When an O atom (bonded to 1 In and 2 Ga; 3.12 Å from the defect) at interstitial H (charge +1; as a hydroxyl; nearest metals Zn at 2.3 Å, Zn at 2.4 Å, Ga at 2.5 Å, Ga at 2.8 Å and In at 3.2 Å) in amorphous InGaZnO4 quenched at 270 K/ps is calculated with r2SCAN (remark: such values missed their lab check; a learned potential made the glass), the ¹⁷O NMR quadrupolar coupling parameter C_Q is 3.90 MHz and the electric field gradient asymmetry parameter is 0.56.